Calculations on La2RuAlO6 (P4/mmm) with PET-OMat-S (machine-learned potential) yield a G_H of 59.50 GPa, an E_Hill of 161.3 GPa, a second-order elastic constant C11 of 314.5 GPa, a second-order elastic constant C12 of 157.8 GPa, a second-order elastic constant C13 of 91.26 GPa and a second-order elastic constant C33 of 361.1 GPa.
With LDA, we obtain for BiSbSe3 (R3m) (+1% biaxial strain in the (0001) plane) an energy difference ΔE with respect to the unstrained lattice of 1.510 meV atom⁻¹ and a mean in-plane stress σ_∥ (positive = tensile) of 0.881 GPa.
Calculations on TaW3Mo2N6 (P3m1) (-0.8% biaxial strain in the (0001) plane) with r2SCAN yield a density of electronic states g(E) within roughly 0.4 eV on either side of the Fermi level of 0.481 states/eV per atom, an energy difference ΔE with respect to the unstrained lattice of 3.038 meV atom⁻¹ and a mean in-plane stress σ_∥ (positive = tensile) of -5.505 GPa.
Calculations on BaSrFeBiO6 (F-43m) with PBEsol (remark: not the ground state) yield an E_form of -1.9 eV/atom.